Simulation summary

Calculations on the post-reaction complex of the ligand exchange GaF₃ + GeH₄ → GaHF₂ + GeH₃F in the gas phase (singlet) with ωB97X-D3(BJ) yield a distance between the Ge and F atoms that become bonded in the reaction of 1.83 Å and a bond order (Mayer) of the Ge–F bond formed on going from reactants to products of 0.67.

With ωB97X-V, we obtain for the post-reaction complex of the ligand exchange RuOF₄ + GeH₄ → RuH(O)F₃ + GeH₃F in the gas phase (singlet) a distance between the Ge and F atoms that become bonded in the reaction of 1.79 Å and a bond order (Mayer) of the Ge–F bond formed on going from reactants to products of 0.73.